DFT results

TiZr2Mg [P4/mmm, #123] | HSE06 | ΘD (elastic) 373.1 K
CdPbS2 [C2/m, #12] | r2SCAN+rVV10 | atomic volume 23.0 Å^3/atom
Cr2MnMo3V6 [Cmmm, #65], -1.2% uniaxial strain along [010] | HSE12s+SOC | calculated band gap Eg 0.00 eV
HgMg6O7 [R-3m, #166] | mBJ | calculated smallest valence-to-conduction band gap at the same k-point 2.421 eV
Ge2SeTe [R3m], +3% uniaxial strain along [1-100] | HSE06 | calculated band gap Eg 0.51 eV
Th2NiMgN4 [Pmm2, #25] | PBEsol | E_form -0.99 eV/atom
WSrBa2O6 [Fm-3m, #225] | SCAN+rVV10 | atomic volume 15.9 Å^3/atom
VNbHf4C6 [C2/m, #12] | r2SCAN | average V-site bond length (6 nearest neighbors) 2.200 Å
Bi2BaS2O4 [C2, #5] | HSE06 | E_form -0.98 eV/atom
AlTa [I41/amd, #141] | WC | density of states N(E) averaged over approximately EF ± 0.2 eV 0.591 states/eV per atom | average electron speed at the Fermi level 4.826 10⁵ m/s
MgZn2SSe2 [I-4m2] | BEEF-vdW | harmonic mean of the directional hole effective masses 0.374 m_e | VRH shear modulus G 23.08 GPa | Hill Young's modulus EH 60.63 GPa | c11 93.62 GPa | c12 23.61 GPa
NbZnPt2 [P4/mmm] | MS-B86bl | atomic volume 15.3 Å^3/atom